First-principles data

Bi2Te3-type In2Te3, tantalum-on-indium substitution (Ta_In), dopant: Ta, 7.14% by rVV10 -> DOS near EF (about ±0.4 eV) 0.385 states/eV per atom
MgHf2C in R-3m, (11-20) surface, 8.1 Å thin film by r2SCAN+SOC (remark: doubtful: it includes the strain energy of another functional's geometry) -> surface energy γ 2.2 J m-2
Y2Pt2Bi in P4/mbm, neutral yttrium vacancy defect (Vac_Y), 30-atom supercell, referenced to the pure elements by HSE06 (remark: doubtful: it includes the strain energy of another functional's geometry) -> formation energy 4.2 eV
Pb3Sn3S4Se2 in P3m1, neutral lead-on-selenium antisite defect (Pb_Se) (next to 6 Sn), 36-atom supercell by r²SCAN (remark: doubtful) -> net spin magnetic moment per cell 0.444 μ_B, largest local spin magnetic moment μ_spin 0.056 μ_B
MnPd14Ga in P4/mmm, neutral palladium vacancy defect (Vac_Pd) (site 5 of 5), 32-atom supercell by r²SCAN -> DOS near EF (about ±0.4 eV) 1.039 states/eV per atom, degree of spin polarisation around EF -7.30 %, largest local spin magnetic moment μ_spin 4.291 μ_B
Na3Ba3As2Bi in P-62m, (10-10) surface, 21.2 Å thin film by HSE06 -> ionization potential 2.3 eV
FeNiGe in P-62m by r2SCAN+rVV10 -> atomic volume 12 Å³ per atom
Y2Au4ZnGa3 in P-4m2, neutral gallium vacancy defect (Vac_Ga) (5-fold site), 30-atom supercell, referenced to the pure elements by r²SCAN -> formation energy 1.2 eV
BaMgAg in P4/nmm by r2SCAN+SOC -> atomic volume 32 Å³ per atom
Ga4AlAsSb4 in Cm by r2SCAN+D3(BJ)-ATM+SOC -> hole effective mass (harmonic mean over directions) 0.065 m_0
ScNi2P2 in P-3m1, zirconium-on-scandium substitution (Zr_Sc), 1/6 substitution by AM05 -> DOS near EF (about ±0.4 eV) 0.700 states/eV per atom
In3Al5P8 in R3m, sulfur-on-phosphorus substitution (S_P) (site 1 of 8), 1/24 substitution by r2SCAN+SOC (remark: doubtful: it includes the strain energy of another functional's geometry) -> substitutional energy 0.4 eV
Ti5MoZn4 in P4/mmm, (110) surface, 8.9 Å thin film by HSE06 -> theoretical VBM–CBM gap 0.0 eV
Zr2NiAl8 in P4/mmm, manganese-on-nickel substitution (Mn_Ni), 1/4 substitution by r²SCAN -> lattice parameter a 4.104 Å, lattice parameter c 10.77 Å, avg. dopant–NN distance (8 neighbors) 2.408 Å, ΔV/V (per-atom volumes) 0.294 %
RuPtO4 in P2_1/c, neutral boron in an interstitial position (B_i), 24-atom supercell by HSE06 -> DOS near EF (about ±0.4 eV) 0.170 states/eV per atom
AgCoF4 in Cmmm, (010) surface, 14.5 Å thin film by PBEsol+U (remark: not the ground state) -> theoretical VBM–CBM gap 0.8 eV